Crystal, Symmetry, System, Functional, Density of states within about 0.4 eV of the Fermi energy [states/eV per atom]
Sr2AgGa3Ge4, C222, "Sb_Ge defect (site 1 of 3), 1-in-12 replacement", BEEF-vdW, 0.328
HfZr3Zn8, P3m1, "V_Zn^{×} defect (site 1 of 4), 36 atoms per supercell", DFT-PBEsol, 0.965